## KPrP4O12 [P21]
r2SCAN results
G: 35 GPa
Young's modulus (Y): 85 GPa

## rhombohedral Ho3ScO6 [R-3, rhombohedral]
PBE results
remark: 4f levels left out
calculated min. direct gap: 4.44 eV